DFT results

gaseous Bi(OtBu)3, name: tris(tert-butoxo)bismuth / ωB97M-V without VV10//ωB97X-D3(BJ) / electric dipole moment: 2.68 D
gaseous Y(SiH3)3, name: tris(silyl)yttrium / ωB97M-V without VV10//ωB97X-D3(BJ) (remark: not checked against measurements) / mean static electronic polarizability volume α′: 23.1 Å^3
zinc blende gallium arsenide, substitutional platinum on the gallium site, N↑ − N↓ equivalent to 1 μB at q = 0 and 0 μB at q = -1 / r2SCAN meta-GGA (remark: the spin is unsure; a lower electronic state was found; from an extrapolated curve; such barriers missed their lab check, and real ones can be far lower) / classical barrier to electron trapping by the defect in charge state 0, from configuration-coordinate curves: 0.12 eV / classical activation energy for hole capture at charge -1, from the CC diagram: 0.32 eV
(111) face of TiN with a full O adlayer, one-third H-capped, occupying the positions of the missing next N layer, O atom (in OH; bonded to H, and to Ti of the surface; one of 2 alike) of reacted H2O2 (split into 2 × OH (on Ti)), surface concentration Γ = 1.08 nm⁻² / r2SCAN ΔSCF on r2SCAN+rVV10 geometries (remark: its lab check passed, but had no case like this; an idealized termination; other products may be lower) / binding energy of the O 1s photoemission line (zero at the Fermi level, calibrated using one measured line): 531.82 eV
fcc Ir(111) with a single Ti adatom per supercell, surface area per cell: 102 Å² / r2SCAN meta-GGA (remark: not checked against measurements) / k∥-conserving fraction of electron reflection: 0.67 / probability of electron reflection into another band: 0.45
asymmetric 22.6° grain boundary (13 -11 3)/(7 13 -9) (Σ13) in CsCl-type RuAl / r2SCAN meta-GGA / excess volume per unit area: 0.24 angstrom / minimum Al-Al distance: 2.54 angstrom / nearest-neighbor Al-Ru distance (shortest): 2.37 angstrom / minimum Ru-Ru distance: 2.41 angstrom
C–Ne pair (neutral atoms, isolated), lowest-energy state found, with respect to the isolated atoms / scalar-relativistic r2SCAN (remark: not checked against measurements) / interaction energy ΔE$_{int}$ at 0.3 Å: 669.1 eV / interaction energy ΔE$_{int}$ at 0.35 Å: 476.8 eV / interaction energy ΔE$_{int}$ at 0.4 Å: 341.5 eV / interaction energy ΔE$_{int}$ at 0.45 Å: 245.7 eV / interaction energy ΔE$_{int}$ at 0.5 Å: 178.1 eV / interaction energy ΔE$_{int}$ at 0.6 Å: 96.26 eV
polar dissociation of an isolated HfF$_4$(AsH$_3$) molecule to HfF$_3$(AsH$_3$)⁺ and F⁻ by electron impact / PBE0-D3(BJ)//ωB97X-D3(BJ) (remark: not checked against measurements) / thermodynamic threshold (T = 0 K): 9.68 eV
polar dissociation of an isolated TaO$_2$Cl molecule to TaOCl⁺ and O⁻ by electron impact / CCSD(T)//ωB97X-D3(BJ) (remark: not checked against measurements) / thermodynamic threshold (T = 0 K): 13.49 eV
substitutional Rh on the Mo site in freestanding 2H-MoTe$_2$ monolayer / r2SCAN+rVV10 with spin–orbit coupling (remark: such values missed their lab check) / (2+/1+) level relative to the valence band maximum: -0.47 eV / (2+/1+) level's depth below the conduction band minimum: 1.51 eV / charge-state transition energy E(+2/+1) on the absolute vacuum scale: -5.41 eV / (1+/0) level relative to the valence band maximum: 0.16 eV / (1+/0) level's depth below the conduction band minimum: 0.88 eV / charge-state transition energy E(+1/0) on the absolute vacuum scale: -4.79 eV
bare InN(0001)-2×2 surface with In adatoms, reaction H2(g) → H* + H* (dissociative adsorption; H goes to the In adatom and H to the In rest atom) at an adatom and the nearest rest atom (bare In and bare In), cell cross-section 1.30 nm² parallel to the surface / r2SCAN+rVV10 (remark: the path was followed in a higher electronic state) / zero-point vibrational energy (ZPVE) correction to the reaction energy of the product relative to the separated reactants: 0.06 eV
bare ruthenium(0001), reaction Ru(dmbd)(CO)3 → C9H9O3Ru* + H* (by C-H scission; Ru(dmbd)(CO)3 = tricarbonyl(2,3-dimethylbutadiene)ruthenium) at a full inhibitor layer of acetic acid (bound by AcOH → C2H3O2* + ½ H2; 7.6 per nm²), cell footprint 1.57 nm² / optB88-vdW//r2SCAN+rVV10 (remark: not checked against measurements; from a constrained structure, not a true saddle; the inhibitors move aside, over an unknown barrier) / saddle-point energy relative to the isolated reactants: 4.83 eV / E$_{TS}$ − E$_{IS}$, with the adsorbed state as initial state (IS): 5.40 eV / E$_{TS}$(inhibited) − E$_{TS}$(uninhibited), each at its best site: 7.70 eV
0°-aligned heterobilayer with a MoS$_2$ bottom layer, a WS$_2$ top layer and the stacking sequence AbA CaC, sites lettered from the bottom, anions in capitals, strained to a common lattice, in an applied vertical field D/ε0, positive upward, atoms held fixed, steps are vacuum above minus below, without the applied field's own drop / rev-vdW-DF2 (remark: not checked against measurements) / electrostatic potential jump at a displacement field of 2 V/nm: 2179.6 mV
layer of SiO$_2$ on top of Si$_3$N$_4$, Si atom (bonded to 4 N at 1.66 to 1.75 Å; 5.9 Å into the amorphous Si3N4 from the interface) in a stack / HSE06 hybrid DFT (remark: one small model of the interface) / ground-state IAO charge of Si: 1.49 e
amorphous MgAl2O4, reaction Al-O + H2O → Al-OH + H-O of one molecule with one Al-O bond, at one 1.84 Å bond picked for a low transition state, with the attacked Al bonded to 5 O, and the leaving O to 2 Al and 1 Mg at angles of 94° and 141° to the bond / transition-state theory on r2SCAN+rVV10 (remark: not checked against measurements; a learned potential made the glass; other bonds change too; the search is unsure in glasses with a metal; includes the molecule's move from another atom, where it may react more easily; leaves out any barrier to the bond's final parting; no tunnelling or back reaction) / base-10 logarithm of the unimolecular rate constant in s⁻¹ for reaction of the pre-reactive complex at 400 °C: 9.7 / base-10 logarithm of the unimolecular rate constant in s⁻¹ for reaction of the pre-reactive complex at 900 °C: 11.1
aqueous-phase ligand substitution step [Pt(H$_2$O)$_4$]²⁺ + NH$_3$ ⇄ [Pt(NH$_3$)(H$_2$O)$_3$]²⁺ + H$_2$O / r2SCAN-D4/SMD//B3LYP-D4 with no outer waters (remark: the same calculation in ωB97M-V/SMD missed its lab check; the method's mean absolute error on like measurements is 8.8 log units) / log K for binding at 25 °C: 17.3